When MoCl5 adsorbed on a full inhibitor layer of dichlorodimethylsilane (bound by SiMe2Cl2 → SiC2H6* + 2 Cl*; 2.0 per nm²), less one molecule per cell, on W(110) (clean surface) (supercell area of 1.48 nm²) is calculated with transition-state theory on r2SCAN+rVV10 (remark: not checked against measurements; the inhibitors move aside, over an unknown barrier; with estimated vibrations), the Arrhenius activation energy of molecular desorption at 400 °C is 6.56 eV, the base-10 logarithm of the Arrhenius A factor for non-dissociative desorption in s⁻¹ at 400 °C is 18.7, the 250 °C rate constant for desorption as the intact molecule, as log10(k/s⁻¹) is -44.6, the 400 °C rate constant for desorption as the intact molecule, as log10(k/s⁻¹) is -30.5 and the 550 °C rate constant for desorption as the intact molecule, as log10(k/s⁻¹) is -21.5.

When the gas-phase dissociative electron attachment e⁻ + Co(SiCl3)(CO)2 → Co(CO)2 + SiCl3⁻ is calculated with B2GP-PLYP-D3(BJ)//ωB97X-D3(BJ) (remark: not checked against measurements; the double hybrid and the other functionals disagree; a ground state's spin is unsure; spin-contaminated), the 0 K thermochemical limit for the reaction is -1.51 eV.

We ran ωB97M-V//ωB97X-D3(BJ) on gaseous Re(OMe) (name: methoxorhenium) and found that its energy of the relaxed cation relative to the cation at the neutral geometry is -0.06 eV and its energy change of the anion on relaxation from the neutral geometry is -0.31 eV.

We ran HSE06-D3(BJ)//r2SCAN+rVV10 on the reaction Ni(OCH3)* + Cl* + CH3OH(g) → Ni(OCH3)2* + HCl(g) at a top Ni atom (originally bonded to 5 Cl) on NiCl2(10-14) (1.44 nm² cell) (remark: not checked against measurements) and found that its energy of reaction for ligand uptake is 0.59 eV.

We ran r2SCAN on an In atom (bonded to 5 O; 2.59 Å from the defect) at interstitial H (charge +1; as a hydroxyl; nearest metals In at 2.6 Å, In at 2.6 Å, In at 2.8 Å, In at 2.9 Å and In at 3.1 Å) in amorphous InGaZnO_x (In/Ga/Zn molar ratio 3/1/1) (remark: not checked against measurements; a learned potential made the glass; without the cell's charged background, about 0.2 eV higher per unit of positive charge; with the core hole its sign may differ) and found that its initial-state In 1s core-level shift (CLS) from the mean In binding energy in the defect-free film is 0.54 eV and its In 1s binding energy shift in the initial-state approximation, relative to the same atom without the defect is 0.28 eV.

When a C atom (bonded to H, O and 2 C) of intact adsorbed AlMe2(OiPr) on Si(100)-(2×1):H,OH with one of each on every dimer and all OH along the same edge of the row (adsorbed at a surface density of 0.85 × 10¹⁴ per cm²) is calculated with r2SCAN+rVV10, the bond length d(C-H) is 1.10 Å, the bond length d(C-O) is 1.42 Å, the C-C bond distance is 1.52 Å and the perpendicular height above the outermost heavy atom of the adsorbate-free substrate is 1.8 Å.

We ran PBE0-D3(BJ)//ωB97X-D3(BJ) on the gas-phase dissociation In(CH2tBu)Cl2 → In(CH2tBu)Cl + Cl (remark: not checked against measurements) and found that its D_0 is 3.89 eV.

When CH2CO adsorbed on Rh(211) is calculated with detailed balance with unit sticking on optB88-vdW//rev-vdW-DF2 (remark: the same calculation in rev-vdW-DF2 missed its lab check on binding energies), the log10 of the desorption rate constant in s⁻¹ at 200 °C is -2.4, the log10 of the desorption rate constant in s⁻¹ at 300 °C is 1.2 and the log10 of the desorption rate constant in s⁻¹ at 400 °C is 3.7.

We ran r2SCAN+rVV10 on a surface Mo atom (bonded to 10 Mo, and to N and Ta of the adsorbate; 0.2 Å above the adsorbate-free surface's top heavy atom) beside the adsorbed product of the step Ta(NMe2)5 → Ta(NMe2)4* + NMe2* on bare Mo(110) slab (adsorbed at a surface density of 0.89 × 10¹⁴ per cm²) (remark: the product may have lower forms) and found that its minimum Mo–Mo bond length is 2.68 Å, its maximum Mo–Mo bond length is 3.23 Å, its molybdenum–nitrogen bond distance to the adsorbate is 2.24 Å and its molybdenum–tantalum bond distance to the adsorbate is 2.79 Å.

When the prereaction complex for the ligand exchange WOF4(g) + Al(CH3)3(g) → WO(CH3)F3(g) + Al(CH3)2F(g) (singlet spin state) is calculated with r2SCAN-D4//ωB97X-D3(BJ) (remark: not checked against measurements), the H(298 K) − ΣH(free reactants, 298 K) is -27.1 kJ/mol.

We ran transition-state theory on ωB97M-V//r2SCAN+rVV10 on the reaction [C4H12NSi]* + Ru(tmm)(CO)3 → [C4H12NSi]Ru(tmm)(CO)2* + CO (Ru(tmm)(CO)3 = tricarbonyl(trimethylenemethane)ruthenium) at a full inhibitor layer of bis(dimethylamino)dimethylsilane (bound by SiMe2(NMe2)2 + H* → SiC4H12N* + C2H7N; 1.8 per nm²) on amorphous Al2O3 with 7.2 OH per 100 Å² of surface (surface cell area 1.11 nm², p = 10 Pa) (remark: not checked against measurements; an unconfirmed saddle; one patch of a glass that a learned potential made; the slab has a lower form; with estimated vibrations) and found that its Arrhenius activation energy of the reaction from the adsorbed state at 250 °C is 1.90 eV, its log10 of the surface reaction rate constant relative to the adsorbed state, k in s⁻¹, T = 250 °C is -6.3, its log10 of the backward rate constant (s⁻¹) at 250 °C is 4.3 and its log10 γ (γ = reaction probability per collision) at 250 °C is -19.2.

When a tungsten interstitial defect in C in Fd-3m, no. 227 is calculated with G0W0@r2SCAN + r2SCAN relaxation energies (remark: a lower state may be missing; not converged with the cell's size; spin-orbit coupling matters here, and is left out; less sure for a partly filled d or f shell; a charge may not be stable; an unsure finite-size correction; the host's gap may be too narrow; not checked against measurements), the charge-state transition level (2+/+) referenced to the VBM is 0.14 eV.

We ran r2SCAN on the (103)[010] symmetric tilt GB of C11b MoSi2 with an interstitial N solute (solute in its most stable interstitial site, area per solute 0.99 nm²) (remark: not checked against measurements) and found that its energy change on segregation from an interstitial site in bulk MoSi2 (negative if energetically favourable) is -1.38 eV.

We ran r2SCAN on a W atom (bonded to 1 O at 2.34 Å and 10 W at 2.65 to 3.18 Å; in the electrode's outer plane) in a stack of a-SiO2 between two W(110) contacts (1.8 extra O/nm²) (remark: one small model of the interface; the stack has a lower, rebuilt form) and found that its Bader charge on W in the ground state is 0.20 e.

When a magnesium interstitial defect in zircon-type HfSiO4 is calculated with DD-RSH-CAM (remark: a lower state may be missing; the carriers may be the host's own; a further charge may be stable; this method missed its lab check), the highest stable defect charge state is 2 e and the lowest value of q among the stable charge states is 0.00 e.

We ran r2SCAN ΔSCF on r2SCAN+rVV10 geometries on a surface Ru atom (bonded to 6 Al and 4 Ru, and to 2 C of the adsorbate; 0.1 Å above the adsorbate-free surface's top heavy atom) beside intact adsorbed acetylacetone (enol) on bare RuAl(110) (coverage 1.00 per nm²) (remark: its lab check passed, but had no case like this; its calibration, in a metal, may not carry over) and found that its EB(Ru 3d5/2) (EF = 0, calibrated to one experimental line) is 278.88 eV.